Compound	Symmetry	Theory	Result
Sc2MgZrC (scandium magnesium zirconium carbide)	P4/mmm, #123	DFT (r2SCAN)	states at the Fermi level per eV per atom of its element (Sc 3d) 0.77; states at the Fermi level per eV per atom of its element (Zr 4d) 0.98; states at the Fermi level per eV per atom of its element (C 2p) 0.061
Rb4TlLa3S8 (rubidium thallium lanthanum sulfide)	R-3m, #166	r2SCAN + SOC	valence spin splitting 0.00 meV; valence spin splitting coefficient α 0.00 eV Å; conduction spin splitting 0.00 meV; conduction spin splitting coefficient α 0.00 eV Å
La3Ge5 (lanthanum germanide)	Fdd2, #43	DFT (r2SCAN)	resistivity times mean free path along worst axis 47.3 ×10⁻¹⁶ Ω m²
Sc6AsTe3S2	C2/m, #12	DFT (r2SCAN)	resistivity times mean free path along worst axis 68.9 ×10⁻¹⁶ Ω m²
Ge3TeSe2	P3m1, #156	r2SCAN+rVV10	electrons per atom (filled shells, Ge 4s) 1.9; band centre from the valence band top (filled shells, Ge 4s) -7.36 eV; electrons per atom (filled shells, Ge 4p) 2.1; electrons per atom (filled shells, Te 5s) 1.7; band centre from the valence band top (filled shells, Te 5s) -11.64 eV; electrons per atom (filled shells, Te 5p) 4.1
CrBaSe2F	P21/m, #11	r2SCAN shifted to the HSE06 gap	computed onset above band gap 0.57 eV; onset of direct absorption at 10 per μm 2.39 eV; direct absorption at 589 nm 0.00 per μm; efficiency of an ideal solar cell 0.5 μm thick by direct absorption 13.0 %
Rh2Sn intermetallic	Pnma, #62	DFT (r2SCAN)	Curie temperature 52 K; mean field temperature 63 K; Curie Weiss temperature 63 K; magnon bandwidth 273 meV
TlCuScS3 (thallium copper scandium sulfide)	P21/m, #11	hybrid DFT (HSE06)	computed band gap 0.0 eV
Sr2SnGeN	P21/m	r2SCAN+rVV10	electrons per atom (filled shells, Ge 4p) 2.7; band centre from the Fermi level (filled shells, Ge 4p) -3.54 eV; electrons per atom (filled shells, N 2p) 4.5; band centre from the Fermi level (filled shells, N 2p) -3.21 eV
K3Pr2DyS6 (potassium praseodymium dysprosium sulfide)	C2/m, #12	r2SCAN+rVV10	mean Bader basin volume (K) 21.0 Å³; mean Bader basin volume (Pr) 19.9 Å³; mean Bader basin volume (Dy) 16.0 Å³; mean Bader basin volume (S) 34.4 Å³
Fr3Li2F5	Fmm2	r2SCAN shifted to the HSE06 gap	refractive index at long wavelengths 1.56; electronic permittivity 2.45; refractive index at 589 nm 1.58; birefringence at long wavelengths 0.002; birefringence at 589 nm 0.002; Abbe number 74
HfCu2Te2Se	C2/m, #12	r2SCAN + SOC	valence spin splitting 0.00 meV; valence spin splitting coefficient α 0.00 eV Å; conduction spin splitting 0.00 meV; conduction spin splitting coefficient α 0.00 eV Å
La4IrS3	I4/mmm	r2SCAN+rVV10	bulk modulus 71 GPa
SrCa2CuF8	P-1	hybrid DFT (HSE06)	computed least direct gap 5.46 eV
ordered Ba0.5Ca0.5O2	P-1, #2	hybrid DFT (HSE06)	computed band gap 4.6 eV
Y2Ni2Pt5Zn intermetallic	P4/mbm, #127	DFT (r2SCAN)	net moment 0.1 μB per atom